tetragonal Ge1 Rh2 Si1 Sr2 (space group P4mm, no. 99) | HSE06 hybrid DFT | density of states within about 0.4 eV of the Fermi energy 0.423 states/eV per atom
hexagonal Sb3 Y5 (space group P6_3/mcm, no. 193), neutral vacancy on the yttrium sublattice (V_Y) (8-fold site), supercell of 32 atoms, under antimony-rich conditions | DFT-LDA (remark: doubtful: it includes the strain energy of another functional's geometry) | formation enthalpy -0.11 eV
hexagonal Mo2 N4 Nb1 Ti1 (space group P-6m2, no. 187) | HSE06 hybrid DFT | density of states within about 0.2 eV of the Fermi energy 0.294 states/eV per atom
rhombohedral Cd5 Hg3 S4 Se4 (space group R3m, no. 160), phosphorus atom occupying a selenium lattice site (P_Se) (site 2 of 4), substitution level 1/12 | HSE06 hybrid DFT | energy of substitution 1.81 eV